DFT results

r2SCAN gives an O atom (bonded to 1 In, 1 Ga and 1 Zn; to 2 In, 1 Ga and 1 Zn without the defect; 2.50 Å from the defect) at an O vacancy (charge +2; the missing O was bonded to 1 In, 1 Ga and 2 Zn; nearest metals Zn at 1.8 Å, Zn at 1.8 Å, Ga at 2.7 Å, In at 3.0 Å and Zn at 3.0 Å) in a-InGaZnO<sub>4</sub> (cooling rate 3 K/ps) (remark: such values missed their lab check; a learned potential made the glass; includes a lasting rearrangement of the glass; the sign means little, as η is near 1) a NQCC C_Q for ¹⁷O of 4.06 MHz and a η (EFG) of 0.95.
HSE06 on r2SCAN geometries gives an O atom (bonded to 4 In at 2.14 to 2.32 Å) in In-Ga-Zn oxide (amorphous, 10:1:1 metal atomic ratio) (quenched sample no. 2, free of defects) (remark: such values missed their lab check; a learned potential made the glass) a NQCC C_Q for ¹⁷O of 2.52 MHz.
HSE06 on r2SCAN geometries predicts that an O atom (bonded to 1 In, 1 Ga and 2 Zn; to 1 Ga and 2 Zn without the defect; 3.39 Å from the defect) at interstitial H (charge -1; as a hydroxyl; nearest metals Zn at 2.5 Å, Zn at 2.6 Å, Zn at 2.6 Å, In at 2.9 Å and In at 2.9 Å) in In-Ga-Zn oxide (amorphous, 5:1:3 metal atomic ratio) (remark: such values missed their lab check; a learned potential made the glass; metals trap two of the electrons, and in HSE06 such forms are almost never as stable as charge +1; includes a lasting rearrangement of the glass) has a NQCC C_Q for ¹⁷O of 2.67 MHz.
LAK on r2SCAN geometries predicts that an O atom (bonded to 3 In and 1 Zn at 2.05 to 2.29 Å) in In-Ga-Zn oxide (amorphous, 2:1:1 metal atomic ratio) (quenched sample no. 3, free of defects) (remark: such values missed their lab check; a learned potential made the glass) has a NQCC C_Q for ¹⁷O of -2.66 MHz.